First-principles data

Calculations on electrons in the conduction band of NbLuBa<sub>2</sub>O<sub>6</sub> (space group Fm-3m) with HSE06 + spin-orbit coupling yield a S (600 K, doping 1e+18 cm⁻³) of -728 μV/K, a S (600 K, doping 1e+19 cm⁻³) of -530 μV/K, a S (600 K, doping 1e+20 cm⁻³) of -332 μV/K and a S (600 K, doping 1e+21 cm⁻³) of -143 μV/K.
Calculations on the zinc 2p3/2 core state in ZnMgSe<sub>2</sub> (space group P-4m2) with HSE06 yield a binding energy below the valence band edge of 1017.98 eV.